[r²SCAN] tetragonal Ge₂LaSc₂Th (P4/mmm): magnetization M = 0.39 μB/atom
[r²SCAN] tetragonal Cu₂PaSi₂ (I4/mmm) (remark: the magnetic order is undecided): magnetization M = 0.07 μB/atom
[r²SCAN] orthorhombic BaMg₂N₂ (Pnma): magnetization M = 0.00 μB/atom
[r2SCAN+rVV10] NaTlF4 (I41/amd): magnetization M = 0.00 μB/atom
[r²SCAN] cubic AlLiNbSc (F4̄3m): magnetization M = 0.00 μB/atom
[r2SCAN+rVV10] tetragonal PbTe₃Y₄ (I4/mmm): magnetization M = 0.00 μB/atom
[r²SCAN] monoclinic C₃NbV₅ (C2/m): magnetization M = 0.00 μB/atom
[r2SCANh] HfTa7V7WO40 (Cm): magnetization M = 0.00 μB/atom
[r²SCAN] trigonal K₂O₇Pb₂Si₂ (P3̄m1): magnetization M = 0.00 μB/atom
[HSE06] rhombohedral CsDyTe₂ (R3̄m) (remark: 4f moments left out): magnetization M = 0.00 μB/atom
[r²SCAN] orthorhombic Mn₂O₃ (Pbcn): magnetization M = 0.00 μB/atom
[HSE06] orthorhombic ordered Mg₀.₇Zn₀.₃O (Pmmn): magnetization M = 0.00 μB/atom
[r²SCAN] rhombohedral CaMg₂Pd₉ (R3̄): magnetization M = 0.00 μB/atom
[r2SCAN+D4] trigonal AuBi₅Pt₃Te₃ (P3m1): magnetization M = 0.00 μB/atom
[HSE06] trigonal CsNbO₆Te (P312): magnetization M = 0.00 μB/atom
[r²SCAN] datolite-type BGdGeO₅ (remark: the magnetic order is undecided): magnetization M = 0.00 μB/atom